compound & symmetry & system & functional & conduction band minimum below the vacuum level [eV] \\
\hline
Pb$_{2}$O$_{3}$ & #63 & (010) slab, d$_{slab}$ = 22.2 Å & vdW-DF2 & 4.29 \\